First-principles data

Task: estimate the DFT-r2SCAN result for Ba2SrAu3 intermetallic (P-3m1).
Answer: heat of formation -0.8 eV per atom